LaAg6In6 (Immm)
functional: DFT-r2SCAN
absorption cross section per unit volume of a small sphere in water from 400 to 700 nm: 14 μm²/μm³
absorption cross section per unit volume of a small sphere in water from 700 to 1350 nm: 3.3 μm²/μm³

NdScGe (I4/mmm)
functional: DFT-r2SCAN
absorption cross section per unit volume of a small sphere in water from 400 to 700 nm: 16 μm²/μm³
absorption cross section per unit volume of a small sphere in water from 700 to 1350 nm: 4.4 μm²/μm³

hexagonal Hf6Sn2Si (hafnium tin silicide) (No. 189)
functional: DFT-r2SCAN
absorption cross section per unit volume of a small sphere in water from 400 to 700 nm: 16 μm²/μm³
absorption cross section per unit volume of a small sphere in water from 700 to 1350 nm: 4.2 μm²/μm³

tetragonal Sn3Te (tin telluride) (No. 123)
functional: r2SCAN+rVV10
absorption cross section per unit volume of a small sphere in water from 400 to 700 nm: 7.3 μm²/μm³
absorption cross section per unit volume of a small sphere in water from 700 to 1350 nm: 3.0 μm²/μm³

orthorhombic VW2Mo3 intermetallic (No. 65)
functional: DFT-r2SCAN
absorption cross section per unit volume of a small sphere in water from 400 to 700 nm: 9.9 μm²/μm³
absorption cross section per unit volume of a small sphere in water from 700 to 1350 nm: 4.0 μm²/μm³

orthorhombic PuPd5 intermetallic (No. 65)
functional: DFT-r2SCAN
absorption cross section per unit volume of a small sphere in water from 400 to 700 nm: 13 μm²/μm³
absorption cross section per unit volume of a small sphere in water from 700 to 1350 nm: 4.7 μm²/μm³

orthorhombic AgAu5 intermetallic (No. 38)
functional: DFT-r2SCAN
absorption cross section per unit volume of a small sphere in water from 400 to 700 nm: 32 μm²/μm³
absorption cross section per unit volume of a small sphere in water from 700 to 1350 nm: 0.97 μm²/μm³

tetragonal Yb7Co4InGe12 (ytterbium cobalt indium germanide) (No. 83)
functional: DFT-r2SCAN
absorption cross section per unit volume of a small sphere in water from 400 to 700 nm: 13 μm²/μm³
absorption cross section per unit volume of a small sphere in water from 700 to 1350 nm: 6.7 μm²/μm³

Ba2AuAl4Si3 (P-4m2)
functional: DFT-r2SCAN
absorption cross section per unit volume of a small sphere in water from 400 to 700 nm: 14 μm²/μm³
absorption cross section per unit volume of a small sphere in water from 700 to 1350 nm: 4.6 μm²/μm³

tetragonal Sc4IrCu3 intermetallic (No. 123)
functional: DFT-r2SCAN
absorption cross section per unit volume of a small sphere in water from 400 to 700 nm: 23 μm²/μm³
absorption cross section per unit volume of a small sphere in water from 700 to 1350 nm: 9.2 μm²/μm³

Ta2Ga3Al4 (C2/m)
functional: DFT-r2SCAN
absorption cross section per unit volume of a small sphere in water from 400 to 700 nm: 7.2 μm²/μm³
absorption cross section per unit volume of a small sphere in water from 700 to 1350 nm: 3.1 μm²/μm³

tetragonal Cu2Au5Zn intermetallic (No. 139)
functional: DFT-r2SCAN
absorption cross section per unit volume of a small sphere in water from 400 to 700 nm: 28 μm²/μm³
absorption cross section per unit volume of a small sphere in water from 700 to 1350 nm: 1.4 μm²/μm³

B2 LiMg
functional: DFT-r2SCAN
absorption cross section per unit volume of a small sphere in water from 400 to 700 nm: 17 μm²/μm³
absorption cross section per unit volume of a small sphere in water from 700 to 1350 nm: 5.1 μm²/μm³

tetragonal Y4Ni3In16 intermetallic (No. 123)
functional: DFT-r2SCAN
absorption cross section per unit volume of a small sphere in water from 400 to 700 nm: 12 μm²/μm³
absorption cross section per unit volume of a small sphere in water from 700 to 1350 nm: 3.9 μm²/μm³

tetragonal MgRuSi4 (magnesium ruthenium silicide) (No. 140)
functional: DFT-r2SCAN
absorption cross section per unit volume of a small sphere in water from 400 to 700 nm: 8.6 μm²/μm³
absorption cross section per unit volume of a small sphere in water from 700 to 1350 nm: 3.0 μm²/μm³

hexagonal Sc3Mg3Rh2 intermetallic (No. 189)
functional: DFT-r2SCAN
absorption cross section per unit volume of a small sphere in water from 400 to 700 nm: 21 μm²/μm³
absorption cross section per unit volume of a small sphere in water from 700 to 1350 nm: 5.4 μm²/μm³

rhombohedral Sr3Cu2Ga7 intermetallic (No. 166)
functional: DFT-r2SCAN
absorption cross section per unit volume of a small sphere in water from 400 to 700 nm: 17 μm²/μm³
absorption cross section per unit volume of a small sphere in water from 700 to 1350 nm: 3.9 μm²/μm³

orthorhombic ScPdZn intermetallic (No. 63)
functional: DFT-r2SCAN
absorption cross section per unit volume of a small sphere in water from 400 to 700 nm: 24 μm²/μm³
absorption cross section per unit volume of a small sphere in water from 700 to 1350 nm: 5.5 μm²/μm³

orthorhombic Nb5Ag intermetallic (No. 65)
functional: DFT-r2SCAN
absorption cross section per unit volume of a small sphere in water from 400 to 700 nm: 12 μm²/μm³
absorption cross section per unit volume of a small sphere in water from 700 to 1350 nm: 3.1 μm²/μm³

orthorhombic Sc2ZrRh3 intermetallic (No. 65)
functional: DFT-r2SCAN
absorption cross section per unit volume of a small sphere in water from 400 to 700 nm: 18 μm²/μm³
absorption cross section per unit volume of a small sphere in water from 700 to 1350 nm: 7.4 μm²/μm³

CrZnAl2 (P4/mmm)
functional: DFT-r2SCAN
absorption cross section per unit volume of a small sphere in water from 400 to 700 nm: 15 μm²/μm³
absorption cross section per unit volume of a small sphere in water from 700 to 1350 nm: 6.0 μm²/μm³

cubic Al12Si (aluminum silicide) (No. 204)
functional: DFT-r2SCAN
absorption cross section per unit volume of a small sphere in water from 400 to 700 nm: 2.3 μm²/μm³
absorption cross section per unit volume of a small sphere in water from 700 to 1350 nm: 0.60 μm²/μm³

cubic W3Cr intermetallic (No. 225)
functional: DFT-r2SCAN
absorption cross section per unit volume of a small sphere in water from 400 to 700 nm: 9.1 μm²/μm³
absorption cross section per unit volume of a small sphere in water from 700 to 1350 nm: 3.8 μm²/μm³

monoclinic PS5Sc6 (No. 12)
functional: DFT-r2SCAN
absorption cross section per unit volume of a small sphere in water from 400 to 700 nm: 38 μm²/μm³
absorption cross section per unit volume of a small sphere in water from 700 to 1350 nm: 7.7 μm²/μm³